rev-vdW-DF2//r2SCAN+rVV10 predicts that the ligand transfer F* + SiCl4 → Cl* + SiFCl3, which hands Cl to a top Zn atom (originally bonded to 5 F) on ZnF2(110) (1.65 nm² cell) (remark: not checked against measurements) has an energy of the most strongly bound state found (relative to the separated reactants) of -1.36 eV and a reaction energy (from the most strongly bound state found to the separated products) of 0.59 eV.

r2SCAN gives CdSe (cadmium selenide) (F-43m) (under [110] uniaxial tensile stress) a Young's modulus (at small strain) of 44 GPa.

r2SCAN+rVV10 gives the band of the bend of OH bonded to Si (mixed with the Si-O stretch of OH bonded to Si; motion of the slab's own bonds; the lower in wavenumber of 2 such; one mode per cell) at the reacting site before the step Zn-O-H* + Hf(NMe2)4 → Zn-O-Hf(NMe2)3* + HNMe2 (earlier: ZnMe2 binds at O-H and loses Me as CH4, then H2O replaces the grafted group's Me with OH, releasing CH4) on α-cristobalite SiO2(101) slab bearing 4.9 single silanols (≡Si-OH) per square nanometer of surface (1.6 nm² surface cell) (remark: not checked against measurements) an infrared intensity (per cell, field normal to the surface) of 10 km/mol.

rev-vdW-DF2 gives the reaction Sc(CH3NCH2)* → Sc* + CH3NCH2* on Sc/Si-terminated ScSi(010) (axes c < a < b) (remark: this method puts whole depositions too far uphill) a reaction energy (each species adsorbed separately) of 1.58 eV.

rev-vdW-DF2 gives the reaction Hf(N(CH3)2)4(g) + SiH4(g) → HfSi(s) + 4 CH3NCH2(g) + 4 H2(g) (remark: this method missed its lab check, putting depositions too far uphill) an electronic reaction energy of 4.87 eV, a reaction free energy with each gas at 1 bar (200 °C) of 0.36 eV, a reaction free energy with each gas at 1 bar (300 °C) of -0.43 eV and a reaction free energy with each gas at 1 bar (400 °C) of -1.22 eV.

one-shot HSE06 on r2SCAN+rVV10 orbitals and geometries gives a free-standing (010) slab of polar orthorhombic (Pca21) ZrO2 with 6 cation layers (P ∥ c, bare 2×1 surface cell (54 Å²), 1 Si_Zr in the outermost cation layer) (remark: not checked against measurements; the k-mesh can miss a band edge) an ionisation energy (face near the dopants) of 8.64 eV, an ionisation energy (far face) of 8.76 eV, an electron affinity (face near the dopants) of 3.36 eV, an electron affinity (far face) of 3.48 eV and a calculated band gap (counting any surface states) of 5.3 eV.

binary-encounter-Bethe (BEB) theory on G0W0 levels//ωB97X-D3(BJ) gives gaseous SiCl2(NMe3) (name: dichloro(trimethylamine)silicon) (remark: not checked against measurements) an electron energy at the peak of the ionization cross section of 68 eV.

HSE06 on r2SCAN geometries predicts that an In atom (bonded to 6 O; to 7 O without the defect; 3.42 Å from the defect) at an O vacancy holding one H (charge +1; as H on metal; the missing O was bonded to 3 In and 1 Zn; nearest metals In at 1.8 Å, In at 2.0 Å, Zn at 2.2 Å, In at 2.4 Å and In at 3.4 Å) in a-In-Zn-O (cation ratio In:Zn = 5:1) (remark: such values missed their lab check, which had only other elements; a learned potential made the glass; includes a lasting rearrangement of the glass) has a quadrupole coupling C_Q of ¹¹⁵In of -151 MHz.

PBEsol gives the band of the C-H stretch of CH bonded to two C, Ir and Pt (mixed with the symmetric C-H stretch of CH3 bonded to Pt; one mode per cell) at the reacting site after the step Pt(MeCp)Me3 → C9H15Pt* + H* (Pt(MeCp)Me3 dissociates at a C-H bond of the ring's methyl) on (2×2)-O/Ir(111), 0.25 ML in fcc hollow sites (1.0 nm² surface cell) (remark: the product may have lower forms) a mean length of the stretching bonds of 1.111 Å.

PBE0-D3(BJ)/SMD//B3LYP-D4 gives the aqueous cleavage of the Ge-N bond of GeF3-NHGe(OH)3 (a cluster model of the oxidised surface of a nitride of Ge) by HF2⁻ (3 further explicit waters, etchant at 1 mol/L, associative path) (remark: this method missed its lab check; the change with temperature is unreliable) a log10 of the Eyring rate per bond in s⁻¹ (80 °C, 1 mol/L of etchant) of 5.8.

PBEsol ΔSCF on r2SCAN+rVV10 geometries gives a C atom (in CH3Cl2Si; bonded to 3 H and Si) of reacted SiMeCl3 (split into CH3Cl2Si (on Hf and O) and Cl (on Hf)) on pristine monoclinic HfO2(-111) (adsorption density 0.76 nm⁻²) (remark: its lab check passed, but had no case like this; other products may be lower) a core-level C 1s binding energy (from the vacuum level of the adsorbate-free surface, calibrated to one measured line) of 290.17 eV.

r2SCAN gives lanthanum-doped P6₃mc ZnO with 1.39% substitution on the zinc sublattice (5.9×10²⁰ dopant atoms/cm³) (periodic dopants in charge state q = 0, undoped lattice parameters from r2SCAN, w/o SOC) (remark: not checked against measurements) a Fermi level above the conduction band edge of 0.852 eV.

PBEsol ΔSCF on r2SCAN+rVV10 geometries gives a C atom (bonded to 3 H and C; one of 8 alike) of intact adsorbed Ta(NtBu)(NEt2)3 on bare C54-TiSi2(001) (coverage 0.64 per nm²) (remark: not checked against measurements; the thin slab distorts; the surface is metastable, as it has a lower form; partly dissociated, with a bond stretched by over 18%; at best metastable, as a reacted form is lower; a bond of the surface opens; the hole is probably overscreened in this small cell; a charge-transfer final state, so the main line may lie higher) a core-level C 1s binding-energy shift (relative to C bonded to 3 H and C in gaseous Ta(NtBu)(NEt2)3, a mean over 8 such atoms, after adding the adsorbate-free surface's work function) of -0.56 eV.

r2SCAN gives the Nb-Al compound NbAl3 (I4/mmm) (D0₂₂, ideal tension in [111], relaxed transverse and shear stresses) a lowest phonon frequency (over a small supercell's wavevectors without the translations, negative if imaginary, at 10% tensile strain) of 2.95 THz and a lowest phonon frequency (over a small supercell's wavevectors without the translations, negative if imaginary, at 12.5% tensile strain) of 1.92 THz.

r2SCAN predicts that a pair made of a gallium vacancy and a zirconium atom occupying a gallium lattice site (VGa–ZrGa) in monoclinic Ga2O3 (Ga sites: CN = 4 to O, d_avg = 1.84 Å, and CN = 4 to O, d_avg = 1.84 Å, M = 1 μB (q = -1), 0 μB (q = -2), metastable at q = -1) (remark: it has rearranged away from the named sites; one charge is never the lowest (negative U); such barriers missed their lab check, and real ones can be far lower) has a classical capture barrier from the configuration-coordinate curves (electron capture at charge -1) of 0.28 eV.

RPBE//r2SCAN+rVV10 gives the removal of one surface atom as GeF(g) on Ge(100)-(2×1) with one OH and one H on each dimer, all OH on the same side of the dimer row, after replacing 3.1 OH per nm² by F (1.28 nm² supercell) (remark: not checked against measurements; an upper bound) a removal energy (at the easiest site found, with any ligands taken from the surface) of 3.63 eV.

HSE06 gives a pair made of a tungsten atom occupying a hafnium lattice site and a lanthanum atom occupying a zirconium lattice site (WHf–LaZr) in HfZrO4 (hafnium zirconium oxide) (Pc) (polar orthorhombic phase, Hf and Zr in alternate (001) planes, charge -1, spin 1, about C1 symmetry, nucleus: Zr with 7 O at 2.04 to 2.25 Å, 3.43 Å from the atom with the most spin) (remark: not checked against measurements; the sign means little, as η is near 1) a quadrupole coupling eQVzz/h of ⁹¹Zr of 14.8 MHz and a field-gradient asymmetry η of 0.91.

HSE06 predicts that an interstitial tungsten atom (W_{i}) in galena (PbS) (Fm-3m) (remark: this charge state isn't settled) has a distance from the W atom to its nearest neighbour, S (charge +5) of 2.27 Å, a distance from the W atom to its nearest neighbour, S (charge +4) of 2.30 Å, a distance from the W atom to its nearest neighbour, S (charge +3) of 2.29 Å and a distance from the W atom to its nearest neighbour, S (charge +1) of 2.29 Å.

rev-vdW-DF2 predicts that a single Sc impurity on a subsurface Co site 4.0 Å deep in ferromagnetic Co(0001) has a height of Sc above the clean surface's top atoms of -3.92 Å, a displacement of Sc from the lattice site of 0.05 Å, a distance from Sc to the nearest Co of 2.54 Å, a Bader charge of Sc of 1.26 e, a change in the slab's magnetic moment of -3.6 μB and a largest displacement of a host atom of 0.16 Å.

r2SCAN gives a Ga atom (bonded to 6 O; 3.80 Å from the defect) at an O vacancy with one H 2.4 Å away (charge -1; as H on metal; the missing O was bonded to 1 In, 1 Ga and 2 Zn; the metals nearest to the vacant site are Zn at 1.5 Å, Zn at 1.6 Å, In at 2.0 Å, Ga at 3.0 Å and Ga at 3.6 Å) in amorphous 1:1:2 indium-gallium-zinc oxide (remark: not checked against measurements; a learned potential made the glass; it may ionize in a larger cell; metals trap two of the electrons, and in HSE06 such forms are almost never as stable as charge +1; includes a lasting rearrangement of the glass; without the cell's charged background, about 0.2 eV higher per unit of positive charge; with the core hole its sign may differ) an initial-state Ga 1s binding-energy shift (relative to its element's mean in the defect-free film) of -0.63 eV and an initial-state Ga 1s binding-energy shift (relative to the same atom without the defect) of 0.12 eV.

r2SCAN predicts that a pair made of a titanium atom occupying an indium lattice site and a nitrogen atom occupying an oxygen lattice site (TiIn–NO) in cubic In2O3 (charge +3, C1 symmetry, atom: the defect's N, with 1 O, 1 Ti and 1 In as neighbours) has an on-site force constant (stiffest axis, with all other atoms held) of 32.6 eV/Å², an on-site force constant (middle axis, with all other atoms held) of 14.8 eV/Å² and an on-site force constant (softest axis, with all other atoms held) of 2.29 eV/Å².

B3LYP-D4/C-PCM gives the 2nd TS for Mo-O cleavage with H2PO4⁻(aq) as the etching species and the MoO2(OH)-OMoO2OH cluster standing in for MoO3 (3 further explicit waters, etchant at 1 mol/L, a path on which the metal first binds the new group; at this point: H transfer) a Mo-O distance (bond to the leaving group) of 2.224 Å and a magnitude of the imaginary frequency of 286 cm-1.

RPBE//r2SCAN+rVV10 predicts that the reaction HCl(g) → HCl(surface, split or whole) on tetragonal SrTiO3(001) with TiO2 termination, initially bare, after uptake of 9.9 HCl/nm² (1.21 nm² supercell) (remark: not checked against measurements; a rebuilt layer, which a real surface needn't reach) has a mean reaction energy (from zero up to this coverage) of -0.79 eV and a mean reaction energy (from 7.4 per nm² up to this coverage) of -0.27 eV.

rev-vdW-DF2//r2SCAN+rVV10 gives the reaction Ni(CO)4 → Ni(CO)3* + CO* (dissociative adsorption) on bare Pt(111) (1.07 nm² cell) (remark: not checked against measurements; its electronic state is in doubt) an adsorption energy before reaction (negative if bound) of -2.78 eV, a reaction energy (from the separated reactants to the product) of -3.06 eV and a reaction energy (from the separated reactants to the product, at the best site found) of -3.18 eV.